Simulation summary

ordered Ga0.5Al0.5N [#160], R3m ordering, 25% unlike pairs by r²SCAN -> total energy with respect to the R3m configuration with 38% unlike-atom pairs 0.734 meV atom⁻¹